We ran spin-polarised G0W0@r2SCAN (with r2SCAN+U's spin-orbit coupling added) on ilmenite-type NiMnO₃ (start: r²SCAN) and found that its QP gap E_g (G0W0/r2SCAN, with spin-orbit interaction) is 2.40 eV, its CBM spin splitting (G0W0+SOC, r²SCAN starting point) is 0.12 eV and its onset of unoccupied d states measured from the conduction band bottom (G0W0+SOC, r2SCAN starting point) is 0.00 eV.